DFT results

gas-phase EI fragmentation pathway WCl5(NH2) + e⁻ → WCl4(NH2) + Cl⁺ + 2e⁻ | B2GP-PLYP-D3(BJ)//ωB97X-D3(BJ) (remark: not checked against measurements) | E_th (thermochemical, 0 K): 15.00 eV
gas-phase dissociative ionization e⁻ + GaMe(iPr) → Ga(iPr)⁺ + CH3 + 2 e⁻ | PBE0-D3(BJ)//ωB97X-D3(BJ) (remark: not checked against measurements) | E_th (thermochemical, 0 K): 8.41 eV
the gas-phase dissociative electron attachment e⁻ + ScCl2(NHMe) → ScCl2 + NHMe⁻ | PBE0-D3(BJ)//ωB97X-D3(BJ) (remark: not checked against measurements) | E_th (thermochemical, 0 K): 3.82 eV
gas-phase EI fragmentation pathway TiOI2 + e⁻ → TiI2 + O⁺ + 2e⁻ | B2GP-PLYP-D3(BJ)//ωB97X-D3(BJ) (remark: not checked against measurements) | E_th (thermochemical, 0 K): 20.51 eV